Simulation summary

Formula  Case  Method  Remark  Shortest bond from adsorbate I to surface Ti [Å]  Shortest bond from adsorbate Si to surface Ti [Å]  Shortest bond from adsorbate H to surface Ti [Å]
SiH2I2 adsorbed on bare TiN(111), ending in Ti  coverage 1.08 per nm², reacted: split into SiH (on Ti), H (on Ti) and 2 × I (on Ti), 1 Si-H and 2 I-Si bonds opened  r2SCAN+rVV10  the program warned about an electronic state; may include a change of the slab's magnetic state; the slab's magnetism is unchecked; the slab's magnetism is probably much exaggerated  2.77  2.53  1.95